Computed values

Al$_{2}$Zr$_{5}$Sb (I4/mcm); DFT (r2SCAN); mean interband ε″ (800–2500 nm) 35
Al$_{2}$InY (P4/mmm); DFT (r2SCAN); mean interband ε″ (800–2500 nm) 15
In$_{2}$ScY$_{4}$ (R-3m); DFT (r2SCAN); mean interband ε″ (800–2500 nm) 27
AlHf$_{2}$Si (P2$_{1}$/m); DFT (r2SCAN); mean interband ε″ (800–2500 nm) 21
PtScSi (P-6m2); DFT (r2SCAN); mean interband ε″ (800–2500 nm) 19
CeAm2O6 (P-3m1); DFT (r2SCAN); mean interband ε″ (800–2500 nm) 5.6
Al$_{2}$AuY (Cmcm); DFT (r2SCAN); mean interband ε″ (800–2500 nm) 23
Zr2Rh4Pt2B (I4/mmm); DFT (r2SCAN); mean interband ε″ (800–2500 nm) 24
AlZnPd$_{2}$Sc$_{4}$ (R-3m); DFT (r2SCAN); mean interband ε″ (800–2500 nm) 16
ZnAuCaSi$_{2}$ (I-4m2); DFT (r2SCAN); mean interband ε″ (800–2500 nm) 12
YCmO$_{4}$ (R-3m); DFT (r2SCAN); mean interband ε″ (800–2500 nm) 7.3
Cu$_{5}$Pt$_{3}$ (Cmmm); DFT (r2SCAN); mean interband ε″ (800–2500 nm) 34
Pt$_{2}$Rh$_{5}$Mo$_{2}$ (C2/m); DFT (r2SCAN); mean interband ε″ (800–2500 nm) 100
Hf4FeCo3 (I4/mmm); DFT (r2SCAN); mean interband ε″ (800–2500 nm) 15
W2RhIr (Pmmm); DFT (r2SCAN); mean interband ε″ (800–2500 nm) 23
Rh$_{4}$Sc$_{2}$GeSi (Amm2); DFT (r2SCAN); mean interband ε″ (800–2500 nm) 23